Computed values

Crystal & Symmetry & Functional & Energy of formation [eV per atom] \\
\hline
hexagonal CuNbS$_2$ & No. 194 & DFT (r2SCAN) & -0.92 \\